Q: What does rev-vdW-DF2//r2SCAN+rVV10 give for WF6 adsorbed on a full inhibitor layer of acetic acid (bound by AcOH + OH* → C2H3O2* + H2O; 3.4 per nm²) on a-SiO₂ with an OH site density of 4.1 sites/nm² (1.45 nm² cell) (remark: not checked against measurements; one patch of a glass that a learned potential made; the slab has a lower form)?
A: The molecular E_ads, negative for exothermic adsorption is -0.32 eV.